DFT results

formula, case, method, remark, result
transition state (TS) of the reaction Si(OCH₃)₃(CH₂CH₂CH₃)(g) + Si(NH₂)₄(g) → Si(NH₂)₃(NHSi(OCH₃)₂(CH₂CH₂CH₃))(g) + CH₃OH(g), singlet path; second reactant: a molecular model of an amino group; surface modeled: silicon nitride, ωB97X-D3(BJ), -, d(Si–O) of the breaking bond 2.04 Å; MBO(Si–O) for the breaking bond 0.55; d(H–N) of the breaking bond 1.24 Å; MBO(H–N) for the breaking bond 0.47; r_Si–N (forming bond) 1.86 Å; MBO(Si···N) for the bond being formed 0.87
the reaction Ru(C2H5)Cp(CO)2* → Ru(C2H4)Cp(CO)2* + H* on Ru(0001) precovered with 3.1 C2H5 per nm², 1.59 nm² cell, harmonic transition-state theory on rev-vdW-DF2, "this method missed its lab check on clean surfaces' barriers; the barrier may be too high, as the path starts above the reactants' lowest state; may be too fast, as any rise to the separated fragments isn't counted", "log10 of the rate constant of the forward reaction in s⁻¹ at 200 °C 2.6; log10 of the rate constant of the forward reaction in s⁻¹ at 300 °C 4.4; log10 of the rate constant of the forward reaction in s⁻¹ at 400 °C 5.7; log10(reaction probability per collision from the gas) at 300 °C, site blocking by the layer ignored 0.0"
gas-phase reaction Ru(C2H5)Cp(CO)2 + Si(O)(OSiH3)3 → Ru(CH3CH)Cp(CO)2 + Si(OH)(OSiH3)3, "second reactant: a molecular model of a non-bridging oxygen, which is an Si-O radical; surface modeled: silica", ωB97X-D3(BJ), -, internuclear separation of the reacting C–H bond in the first reactant 1.10 Å; Mayer's bond order for the reacting carbon-hydrogen bond in the first-listed reactant 0.95; Hirshfeld charge of Ru in the first reactant 0.33 e; q(C) at the reaction center of reactant 1 (Hirshfeld) -0.20 e
adsorbed CCHCH₂CCCHC on Ir(111), -, rev-vdW-DF2, -, nearest surface Ir distance from adsorbate C 1.99 Å; maximum C-C bond length within the adsorbate 1.53 Å
gas-phase dissociative ionization e⁻ + WF5(OEt) → WF5⁺ + OEt + 2 e⁻, -, B2GP-PLYP-D3(BJ)//ωB97X-D3(BJ), not checked against measurements; a structure keeps a stray imaginary mode, thermodynamic threshold energy at 0 K 13.10 eV
the reaction CNH* → NH* + C* on N-terminated ε-TaN(10-11), -, harmonic transition-state theory on r2SCAN+rVV10//rev-vdW-DF2, the same calculation in rev-vdW-DF2 missed its lab check on barriers, "log10 of the rate constant of the forward reaction in s⁻¹ at 200 °C -1.7; log10 of the rate constant of the forward reaction in s⁻¹ at 300 °C 0.9; log10 of the rate constant of the forward reaction in s⁻¹ at 400 °C 2.8; log10 of the site-normalized backward rate constant in s⁻¹ at unit coverages, 300 °C -4.3"
gas-phase reaction Fe(dmamp)2 → Fe(dmamp) + dmamp, dmamp: 1-dimethylamino-2-methyl-2-propoxo, a collision-limit estimate on ωB97M(2)//PBE0-D3(BJ), not checked against measurements; the functionals disagree widely; a ground state's spin is unsure, log10 of an upper bound on the high-pressure rate constant in s⁻¹ at 200 °C -30.3; log10 of an upper bound on the high-pressure rate constant in s⁻¹ at 300 °C -21.2; log10 of an upper bound on the high-pressure rate constant in s⁻¹ at 400 °C -14.8
(10-14) NiCl₂, "reaction Ni(CO)* + CO(g) → Ni(CO)2* at a top Ni atom (originally bonded to 5 Cl), cell area 1.44 nm²", RPBE//r2SCAN+rVV10, not checked against measurements, ΔE_uptake of the ligand 0.51 eV
underdense amorphous InGaZnO₄ of density 5.53 g/cm³, "In atom (bonded to 6 O at 2.12 to 2.47 Å), undefected host, quenched structure no. 6", DFT (r2SCAN), "such values missed their lab check, which had only other elements; a learned potential made the glass", ¹¹⁵In C_Q 128 MHz; asymmetry parameter η of the electric field gradient tensor 0.77
intermediate of the gas-phase protolysis CoCp2 + HI → CoCpI + CpH, "doublet, whose only reacting bonds are the old Co-C and the new H-C", r2SCAN-D4//ωB97X-D3(BJ), not checked against measurements, ΔH(298 K) relative to separated reactants 26.5 kJ/mol
amorphous In-Ga-Zn oxide (In:Ga:Zn = 1:3:2), "Zn atom (bonded to 3 O; 1.51 Å from the defect) at an O vacancy (charge 0; the missing O was bonded to 1 In, 1 Ga and 1 Zn; nearest metals Zn at 1.5 Å, Ga at 1.6 Å, In at 2.5 Å, Ga at 3.1 Å and Ga at 3.1 Å)", DFT (r2SCAN), not checked against measurements; a learned potential made the glass; with the core hole its sign may differ, "initial-state Zn 1s core-level binding energy shift relative to the Zn average in the defect-free film 0.93 eV; ΔEB(Zn 1s, initial state) with respect to the same site in the defect-free cell 0.27 eV"
wurtzite AlN doped with 25% Y on the cation sites, "cell and ions relaxed to zero stress, single Al₃₆Y₁₂N₄₈ SQS cell", DFT (LDA), -, "ε11^S (static, ⊥ c) 10.18; static relative permittivity εr along c at constant strain 13.04"